Simulation summary

BaSeS3 (001) surface [#11], 6.8 Å thin film by PBE+D3(BJ) → electron affinity 3.47 eV